According to hybrid DFT (HSE06), Cd6S3Te2Se [P31m] (remark: doubtful: it includes the strain energy of another functional's geometry) has an energy of mixing from Cd2SSe and Cd2STe in the P3m1 structure of -0.567 meV/atom.